## Rh3YO6 [Cmmm, orthorhombic]
r2SCAN results
max. atomic-sphere spin moment m_s: 0.70 μB

## RhAcRbO3 [C2/m, monoclinic]
r2SCAN results
max. atomic-sphere spin moment m_s: 0.56 μB